Computed values

1. CsCl-type LuMg: PBE K0 45 GPa
2. BaLaIn4 (P63/mmc), no spin: r2SCAN K0 41 GPa
3. La3 Zn1 (Pm-3m, No. 221): r2SCAN K0 37 GPa
4. F3 Lu1 (Pnma, No. 62), nonmagnetic calculation: r2SCAN K0 80 GPa
5. Ag1 Br2 Na1 (R-3m, No. 166): PBE K0 27 GPa
6. Cu2 S1 Se3 (P2_1, No. 4): r2SCAN K0 75 GPa
7. P1 Ru1 V1 (Pnma, No. 62): r2SCAN K0 215 GPa
8. F4 Ga1 K1 (Cmcm, No. 63): r2SCAN K0 54 GPa
9. Ni1 P3 Si2 (Imm2, No. 44): PBE K0 105 GPa
10. Ag2 Cu1 Te3 Tl3 (P-62m, No. 189): r2SCAN+rVV10 K0 37 GPa
11. Gd2 Pb1 Pt2 (P4/mbm, No. 127): r2SCAN K0 100 GPa
12. B5 H1 Y1 Zr2 (R-3m, No. 166): r2SCAN K0 189 GPa
13. In2 Sb4 Sn1 Zn1 (I-42m, No. 121): r2SCAN+rVV10 K0 48 GPa
14. B2 TiNi (Pm-3m, No. 221): PBE K0 160 GPa [measured: bulk modulus 140 GPa (B2)]
15. B2 Cr1 O6 Sr2 (C2/m, No. 12): r2SCAN+rVV10 K0 87 GPa
16. Ag1 Cd1 Lu1 (P-62m, No. 189): r2SCAN K0 79 GPa
17. B1 C4 Re2 W4 (R-3m, No. 166), nonmagnetic calculation: r2SCAN K0 388 GPa
18. Cu2 Se4 Sn1 Sr1 (Ama2, No. 40): r2SCAN K0 43 GPa
19. K1 N4 Na1 V2 (P2_1/m, No. 11): r2SCAN+rVV10 K0 92 GPa
20. B2 LuZn (Pm-3m, No. 221): r2SCAN K0 75 GPa
21. Be3 Fe1 (P6_3/mmc, No. 194): PBE K0 142 GPa
22. Cd1 O3 Te1 (Aem2, No. 39): r2SCAN+rVV10 K0 83 GPa
23. B1 Mo1 Ni1 (Pnma, No. 62): r2SCAN K0 310 GPa
24. pyrite-type PtP2 (Pa-3): r2SCAN K0 192 GPa